Computed values

α-cristobalite SiO2(101) slab bearing 4.9 single silanols (≡Si-OH) per square nanometer of surface, band of the C-C stretch of CH2 bonded to C and N (2 modes per cell) at the reacting site after the step O-H* + SiMe3(NC4H8) → O-SiMe2(NC4H8)* + CH4, 1.6 nm² surface cell
functional: rev-vdW-DF2
remark: not checked against measurements; the product may have lower forms
IR intensity per cell with the field normal to the surface: 37 km/mol

Si(001)(2×1)-H, band of the Si-H stretch of SiH bonded to two Si and Sn (one mode per cell) at the reacting site after the step H* + H* → H2(g) (at neighbouring atoms of two dimers in one row (Si-H and Sn-H)), 2.4 nm² surface cell
functional: PBEsol
remark: not checked against measurements; the product may have lower forms; rough, from few k-points
I_IR per cell (in-plane, x + y): 55 km/mol

β-Si3N4(0001) surface terminated with 6.0 NH2 and 6.0 NH per nm², band of the Si-N stretch of NH2 bonded to Hf and Si (3 modes per cell) at the reacting site after the step N-H* + HfI4 → N-HfI3* + HI, 1.5 nm² surface cell
functional: rev-vdW-DF2
remark: not checked against measurements; the product may have lower forms
IR intensity per cell with the field normal to the surface: 120 km/mol

bare Ir(111), band of the skeletal bend at C bonded to three C and Pt (mixed with the skeletal bend at Ir bonded to C and 9 Ir; skeletal bend at CH bonded to two C, Ir and Pt; the highest in wavenumber of 3 such; one mode per cell) at the reacting site after the step Pt(MeCp)Me3 → C9H15Pt* + H* (Pt(MeCp)Me3 dissociates at a C-H bond of the ring's methyl), 1.0 nm² cell
functional: PBEsol
remark: not checked against measurements; the product may have lower forms
IR intensity per cell with the field normal to the surface: 0.1 km/mol

bare Mo(110), band of the rock of CH3 bonded to O (2 modes per cell) at the reacting site before the step OMe* → O* + CH3* (earlier: OMe is adsorbed alone), 1.1 nm² cell
functional: r²SCAN+rVV10
remark: not checked against measurements
IR intensity per cell with the field normal to the surface: 0.1 km/mol

hydroxyl-covered (0001) face of alpha-Al2O3 with 15.3 bridged OH groups/nm², band of the O-H stretch of OH bonded to two Al (the higher in wavenumber of 2 such; 3 modes per cell) at the reacting site before the step Ru(chd)(CO)3 → Ru(chd)(CO)2* + CO (chd = 1,3-cyclohexadiene), 1.4 nm² surface cell
functional: PBEsol
remark: not checked against measurements
IR intensity per cell with the field normal to the surface: 34 km/mol

a-InGaZnO4 surface at a coverage of 6.9 OH/nm², band of the Al-O stretch of O bonded to Al and two Zn (mixed with the skeletal bend at Zn bonded to four O; one mode per cell) at the reacting site before the step O-AlCl2* + H2O → O-AlCl(OH)* + HCl (earlier: AlCl3 monomer binds at O-H and loses Cl as HCl), 1.2 nm² surface cell
functional: PBEsol
remark: not checked against measurements; one small patch, and a learned potential made the glass; rough, from few k-points
I_IR per cell (in-plane, x + y): 360 km/mol

Ge(111), with one H on each top Ge atom, band of the symmetric C-H stretch of CH3 bonded to N (6 modes per cell) at the reacting site after the step Ge-H* + Hf(NMe2)4 → Ge-Hf(NMe2)3* + HNMe2, 1.2 nm² cell
functional: r²SCAN+rVV10
remark: not checked against measurements; the product may have lower forms
IR intensity per cell with the field normal to the surface: 69 km/mol

bare Ru(0001) surface, band of the symmetric Ru-N stretch of N bonded to two C and two Ru (mixed with the motion of the slab's own bonds; one mode per cell) at the reacting site before the step NMe2* → NMe* + CH3* (earlier: NMe2 is adsorbed alone), 1.0 nm² surface cell
functional: PBEsol
remark: not checked against measurements
IR intensity per cell with the field normal to the surface: 1.3 km/mol

bare Cu(111), band of the symmetric Cu-C stretch of C bonded to three Cu and O (mixed with the motion of the slab's own bonds; skeletal bend at Cu bonded to C and 9 Cu; one mode per cell) at the reacting site after the step Mo(CO)6 → Mo(CO)5* + CO*, 0.9 nm² cell
functional: rev-vdW-DF2
remark: not checked against measurements; the product may have lower forms
IR intensity per cell with the field normal to the surface: 0.1 km/mol